ordered Ba0.5Sr0.5AuP (space group Pmm2, #25), m/n superlattice, m = 2, n = 2
functional: DFT (r2SCAN)
mean distance from Ba to its 12 nearest neighbours: 3.380 Å

barium zirconium lead oxide Ba2ZrPbO6 (space group C2/m, #12)
functional: hybrid DFT (HSE06)
mean distance from Ba to its 12 nearest neighbours: 2.989 Å